crystal & symmetry & system & method & remark & result \\
\hline
ScMoMnCo & P4mm & - & PET-OMat-S (machine-learned potential) & without LO-TO splitting & highest phonon wavenumber at q = 0 (without LO–TO splitting) 308 cm^-1 \\
Ti$_{2}$PbBaO$_{6}$ & No. 25 & (010) plane strained biaxially by +1.6% & DFT-PBEsol & - & energy difference ΔE with respect to the unstrained lattice 3.228 meV atom⁻¹; average in-plane stress (tensile positive) 2.751 GPa \\